Calculated properties

GFN1-xTB (tight binding) predicts that Ga7N2P2As3 (space group R3m, no. 160) (biaxially strained by +1.5% in the (0001) plane) has an energy relative to the unstrained cell of 4.010 meV/atom and a mean in-plane stress, positive in tension of 2.054 GPa.

GGA-PBEsol gives chalcopyrite CdSiP2 (+2% biaxial (100) strain at constant perpendicular cell length) an energy relative to the unstrained cell of 9.129 meV/atom and a mean in-plane stress, positive in tension of 3.350 GPa.